## tetragonal (P42/nmc) phase of HfO2 with cation-site Al on 6.25% of cation sites and anion-site F on 3.12% of anion sites, stress-free, Hf30Al2O62F2 SQS supercell, one configuration
HSE06 results
remark: not checked against measurements; the tetragonal cell is distorted, and is tetragonal only on average
calculated energy gap (counting any defect levels): 6.11 eV

## (001) silicon with a nitrided SiO2 dielectric, Si dangling bond (backed by three Si, a centre of the Pb family) (charge -1; 1.0 Å into the Si from the interface; nearest its centre are Si at 0.0 Å, Si at 2.3 Å and Si at 2.4 Å) in a stack
PBEsol on HSE06 geometries results
remark: atoms' shifts narrowly missed their lab check; one small model of the interface
initial-state shift in the 2p binding energy of one silicon atom caused by the defect centered 0.0 Å away: -0.99 eV
initial-state shift in the 2p binding energy of one silicon atom caused by the defect centered 2.3 Å away: -0.46 eV
defect-induced chemical shift of the silicon 2p binding energy (initial state, one atom, lower-valued of 2 environments at 2.4 Å from the defect centre): -0.63 eV
change in Si 2p binding energy on introducing the defect (initial-state model, single atom, higher in value of 2 kinds of site 2.4 Å from the defect centre): -0.46 eV
initial-state shift in the 1s binding energy of one oxygen atom caused by the defect centered 2.9 Å away: -0.51 eV
initial-state shift in the 2p binding energy of one silicon atom caused by the defect centered 3.1 Å away: -0.42 eV

## pseudomorphic Ni on Pt(111)
rev-vdW-DF2 results
remark: the same calculation in r2SCAN+rVV10 missed its lab check on wetting
film growth energy per atom for ML 1 with unstrained bulk metal as the reference (negative sign = wetting): 0.31 eV
energy per atom to add ML 2, referenced to strain-free bulk metal: 0.16 eV
energy per atom to add ML 3, referenced to strain-free bulk metal: 0.32 eV
surface energy change Δγ at 1 ML, with the film metal referenced to its bulk: 0.73 J/m2
overlayer-to-subsurface energy difference per atom, E_sub − E_surf, for the first ML capped by one substrate layer: -0.56 eV

## reaction [Ge(C2H4NO2)(OH)4]⁻ + H2O ⇌ [Ge(C2H4NO2)(OH)5]²⁻ + H⁺ in aqueous solution, ligand, in any protonation state: glycinate
ωB97M-V/SMD//B3LYP-D4 with no outer waters and a literature proton hydration energy results
remark: this method missed its lab check; the method's mean absolute error on like measurements is 4.1 log units
negative base-10 logarithm of the acid dissociation constant at 25 °C: 18.0
standard free energy of reaction (ΔG°_r, 25 °C): 102.9 kJ/mol

## a-In-Ga-Zn-O (In:Ga:Zn = 2:2:1) containing an H_i defect, charge -1 (hydroxyl), O–Zn bond lengths 2.03 and 2.05 Å, O–Ga 2.22 Å, H to next O 2.09 Å
r²SCAN results
remark: a learned potential made the glass; this method's wavenumbers just missed their lab check
ν_O-H (harmonic): 3549 1/cm
r(O–H): 0.976 Å
net Bader charge of H: 0.59 e

## clean Co(0001), Si atom (in Cl2Si; bonded to 2 Cl, and to 3 Co of the surface) of reacted SiHCl3 (split into Cl2Si (on Co), H (on Co) and Cl (on Co)), adsorption density 1.19 nm⁻²
r2SCAN on r2SCAN+rVV10 geometries results
remark: other products may be lower
Bader effective charge of silicon in the ground state: 1.48 e
net Bader charge of the core-ionized silicon atom, core-hole charge included: 0.66 e
Bader electron gain ΔN of the adsorbate in response to core ionization (overestimates the transferred charge): 1.40

## reaction Rh(cod)(Cp)* + O* → Rh(Cp)* + cyclo[CH(O)CH2CH2CHCHCH2CH2CH]* on Rh(111), cod: 1,5-cyclooctadiene
harmonic transition-state theory on optB88-vdW//rev-vdW-DF2 results
remark: the same calculation in rev-vdW-DF2 missed its lab check on barriers; the path may rise further; only an estimate, as no saddle converged
log₁₀(k1/s⁻¹), forward step, per site with θ = 1 for each adsorbed reactant, T = 200 °C: 1.3
log₁₀(k1/s⁻¹), forward step, per site with θ = 1 for each adsorbed reactant, T = 300 °C: 3.2
log₁₀(k1/s⁻¹), forward step, per site with θ = 1 for each adsorbed reactant, T = 400 °C: 4.5
log10 of the reverse reaction rate per site in s⁻¹ at unit coverages and 300 °C: -2.6

## an adatom of Au on free-standing monolayer 2H-MoSe2
r2SCAN+rVV10 results
stable charge state at midgap Fermi level: 0.00 e

## F at the Σ3 (112)[1-10] symmetric tilt grain boundary (coherent twin) in bcc Mo, interstitial, 8.22 solute atoms per nm²
LAK + Landauer transport results
remark: the same calculation in r2SCAN missed its lab check on pure metals' clean boundaries; the solute changed the boundary's structure
RA_doped − RA_clean: 0.953 fΩ m²
AR: 1.62 fΩ m²
mean electron reflectivity: 65.1 %
specific Landauer conductance (per unit area): 0.4019 ×10¹⁵ S/m²

## amorphous form of InGaZnO4, O atom (bonded to 1 In and 2 Ga; 2.32 Å from the defect) at interstitial H (charge +1; as a hydroxyl; nearest metals Ga at 2.4 Å, Zn at 2.5 Å, Zn at 2.7 Å, Zn at 2.8 Å and Ga at 3.0 Å)
r²SCAN results
remark: such values missed their lab check; a learned potential made the glass
C_Q (e²qQ/h) of ¹⁷O: 5.37 MHz
EFG tensor asymmetry: 0.20

## gas-phase dissociative electron attachment e⁻ + Si(iPr)4 → Si(iPr)3 + iPr⁻
ωB97M-V//ωB97X-D3(BJ) results
remark: not checked against measurements
0 K thermochemical threshold energy: 3.87 eV

## first transition state in the aqueous cleavage of the Si-N bond of SiH3-NHSiH3 (a cluster model of hydrogen-rich nitride or polysilazane) by water, 3 further explicit waters, in pure water, associative path; at this point: Si-O forms and 4 H transfers
B3LYP-D4/C-PCM results
Si–N(leaving group) distance: 1.949 Å
modulus of the imaginary frequency ωi: 916 1/cm
incipient Si–O bond length: 2.047 Å
angle between the forming bond and the leaving-group bond: 175 degrees

## a single Al adatom on bare NiSi(010), in the setting Pnma, whose b is the shortest axis
r2SCAN+rVV10 results
remark: this method missed its lab check on barriers; the thin slab distorts; the surface is metastable, as it has a lower form
activation energy for adatom hopping along the easiest direction: 0.869 eV

## non-crystalline HfO2 with 6.7 surface OH groups per square nanometer, reaction [C6H5N]H* + Hf(OtBu)4 → [C6H5N]Hf(OtBu)3* + tBuOH (Hf(OtBu)4 = tetrakis(tert-butoxo)hafnium) at a full inhibitor layer of aniline (bound by aniline + OH* → C6H6N* + H2O; 4.2 per nm²), A = 1.19 nm², P = 10 Pa
transition-state theory on optB88-vdW//r2SCAN+rVV10 results
remark: not checked against measurements; crowded by its periodic images; from a constrained structure, not a true saddle; one patch of a glass that a learned potential made; the products lie above the transition state; with estimated vibrations
lg(r_net / s⁻¹) per site, competing pathways excluded, T = 150 °C: -27.1
lg(r_net / s⁻¹) per site, competing pathways excluded, T = 250 °C: -23.5
lg(r_net / s⁻¹) per site, competing pathways excluded, T = 350 °C: -21.0

## amorphous Ga-Zn oxide (Ga:Zn = 1:5), Zn atom (neighbours O at 1.92, 1.95 and 1.96 Å; nearest metal Zn at 2.53 Å; 2.19 Å from the defect) with the most spin in its sphere at an O vacancy (charge +1; the missing O was bonded to 5 Zn; nearest metals Zn at 2.2 Å, Zn at 2.2 Å, Zn at 2.3 Å, Zn at 2.4 Å and Zn at 2.7 Å)
HSE06 on r2SCAN geometries results
remark: a learned potential made the glass; it may ionize in a larger cell; this form is never the stable one in HSE06
s contribution to the local spin moment in the PAW sphere: 0.057 electrons
p-electron spin moment of the atom within its PAW sphere: 0.049 electrons
d-projected spin population within the atomic PAW sphere: 0.009 electrons

## aqueous cleavage of the Si-O bond of Si(OH)3-OC2H5 (a cluster model of deposited SiO2) by acid hydrolysis with H3O⁺, microsolvated by 3 extra waters, 1 mol/L etchant, associative route
LC-ωPBE-D3(BJ)/SMD//B3LYP-D4 results
remark: this method missed its lab check; probably too high, as the hydronium must stay beside the bond
overall free-energy barrier ΔG‡ (25 °C, largest climb from the reactants or any earlier minimum): 71.4 kJ/mol
log10 of the per-bond transition state theory rate in s⁻¹ at 25 °C in 1 M etchant: 0.3

## methylated a-SiO2 (SiOCH model) with 2.8 Si-CH3 and 1.4 OH per nm², reaction O-[C3H9Si]* + Hf(NMe2)4 → O-Hf(NMe2)3* + [C3H9Si]NMe2 (Hf(NMe2)4 = tetrakis(dimethylamido)hafnium) at a full inhibitor layer of (dimethylamino)trimethylsilane (bound by SiMe3(NMe2) + H* → SiC3H9* + C2H7N; 0.7 per nm²), 1.45 nm² supercell
r2SCAN+rVV10 results
remark: not checked against measurements; an unconfirmed saddle; one patch of a glass that a learned potential made; the slab may have a lower form
ΔE‡ relative to the separated reactants: 0.51 eV
energy barrier with respect to the adsorbed state: 1.37 eV

## otherwise clean GaN(10-10) surface, reaction H* + H* → H2(g) (recombinative desorption) at two bonded surface atoms (Ga-H and N-H), 1.32 nm² surface cell
r2SCAN+rVV10 results
ZPE correction to the barrier: -0.15 eV
change in zero-point energy on reaction to the separated products: -0.24 eV

## H-covered Ge(001)-2×1, reaction Si (second layer) + Ge (top layer) → Si (top layer) + Ge (second layer) (direct exchange between the top two layers; the two bonded atoms swap places directly, with no adatom or vacancy to help), 2.56 nm² cell
rev-vdW-DF2//r2SCAN+rVV10 results
remark: not checked against measurements
barrier height: 2.52 eV
Ea,rev: 2.66 eV

## Ir(111) with subsurface interstitial F, F: 1.7 at./nm², strongest-binding site 2.15–4.3 Å deep
BEEF-vdW on rescaled rev-vdW-DF2 geometries results
remark: the same calculation in rev-vdW-DF2 missed its lab check on pure metals
reaction energy for HF(g) → F(absorbed) + ½ H2(g) (negative if exothermic): 6.57 eV
relative energy (on-surface fluorine taken as zero): 6.35 eV

## Li3Au [Fm-3m], relaxed using the r2SCAN functional
HSE06 + Boltzmann transport with a constant mean free path results
remark: not checked against measurements; the lattice has imaginary phonons at 295 K in one or more functionals
transverse orbital magnetoresistance Δρ/ρ at Bλ = 100 T nm (averaged over three axes): 0.85 %
transverse orbital magnetoresistance Δρ/ρ at Bλ = 1000 T nm (averaged over three axes): 23 %
orbital Δρ∥/ρ0 averaged over three axes at Bℓ = 100 T·nm: 0.20 %
orbital Δρ∥/ρ0 averaged over three axes at Bℓ = 1000 T·nm: 10 %

## aqueous cleavage of the Si-N bond of Si(OH)3-NH2 (a cluster model of silicon nitride) by NH2OH (by its O), 3 additional explicit water molecules, 1 M etchant, associative pathway, not the lowest path found
PBE0-D3(BJ)/SMD//B3LYP-D4 results
remark: this method missed its lab check; ωB97M-V's Si-N barriers are far below those from measured etch rates
overall free-energy barrier ΔG‡ (25 °C, largest climb from the reactants or any earlier minimum): 49.0 kJ/mol

## SiCl adsorbed on Ni(111)
rev-vdW-DF2 results
nearest surface Ni distance from adsorbate Si: 2.18 Å
d_Si–Cl of the adsorbed species: 2.05 Å

## C11b tungsten silicide
RPBE//rev-vdW-DF2 results
heat of formation: -0.31 eV/atom
experiment: formation enthalpy = -22.4 kcal/mol (tetragonal)